Simulation summary

We ran HISS on Na3LiSn2O6 (P1) (remark: doubtful: it includes the strain energy of another functional's geometry) and found that its mixing enthalpy with respect to C2/c Na2SnO3 and C2/c Li2SnO3 is 18.70 meV/atom.
When NaLiSnO3 (C2) is calculated with HSE06 (remark: doubtful: it includes the strain energy of another functional's geometry), the mixing enthalpy with respect to C2/c Na2SnO3 and C2/c Li2SnO3 is 44.07 meV/atom.